DFT results

ordered Ga₀.₅Al₀.₅Sb₀.₇₅As₀.₂₅ (P4̄m2) by r2SCAN+rVV10 → net magnetic moment 0.00 μB per atom
CsGaPo₂ (I4/mcm) by r2SCAN → net magnetic moment 0.00 μB per atom
TlCu₁₅Zn₈Sn₈S₃₂ (P4̄) by r2SCANh → net magnetic moment 0.00 μB per atom
Mo3IrZn (Cmmm) by r2SCAN → net magnetic moment 0.00 μB per atom
BaPbTeSe (P4mm) by r2SCAN+rVV10 → net magnetic moment 0.00 μB per atom
CuMg2O3 (Immm) by r2SCAN+U+rVV10 → net magnetic moment 0.00 μB per atom
Ta4B4Sb (Immm) by r2SCAN → net magnetic moment 0.00 μB per atom
ScIr3Sn2 (P-6m2) by r2SCAN → net magnetic moment 0.00 μB per atom
MoSi₂N₄ (R3m) by r2SCAN+rVV10 → net magnetic moment 0.00 μB per atom
ordered Ba₀.₅Sr₀.₅Si₂ (Pnma) by r2SCAN+rVV10 → net magnetic moment 0.00 μB per atom
Cu₂NS₄ (C2/m) by r2SCAN+rVV10 → net magnetic moment 0.00 μB per atom
NbS₂Cl₂ (C2/m) by optB86b-vdW → net magnetic moment 0.00 μB per atom